| Formula | Symmetry | Case | Functional | Remark | WF [eV] |
|---|---|---|---|---|---|
| Pt4Rh4Ru | - | (100)-cut slab, ~8 Å thick, indexed on the ordered crystal's axes, outermost Pt replaced by Ni | r2SCAN | - | 4.42 |
| (001) TiCuGe surface | I4/mmm, #139 | slab thickness = 13.0 Å | r2SCAN | - | 3.56 |
| (100) VTiAs surface | P4/nmm, #129 | slab thickness = 8.9 Å | LDA | - | 4.11 |
| (10-10) SnIn5 surface | R32, #155 | slab thickness = 6.6 Å | PBEsol | - | 4.01 |
| (101) Ag2RhMg3 surface | P4/mmm, #123 | slab thickness = 9.1 Å | HSE06 | - | 3.79 |
| Cu2I3 | Cc | (010) surface, 12.3 Å film | PBEsol | - | 5.62 |
| (11-20) ScY2N3 surface | P-3m1, #164 | slab thickness = 5.0 Å | LDA | - | 3.28 |
| (100) MgBa5 surface | C2/m, #12 | slab thickness = 20.5 Å | PBEsol | - | 2.46 |
| Ga3Pt2Sc3 | - | (10-10)-cut slab, ~12 Å thick, indexed on the ordered crystal's axes, outermost Pt replaced by Ni | HISS | - | 3.46 |
| CoMnSe2 | P-4m2, #115 | ultrathin sheet, 4L | MVS | doubtful | 5.48 |
| (110) ZnAgScY surface | F-43m, #216 | slab thickness = 4.9 Å | PBEsol | - | 3.43 |
| (11-20) In2Pt4LaCa surface | P-6m2, #187 | slab thickness = 11.5 Å | r2SCAN | - | 3.70 |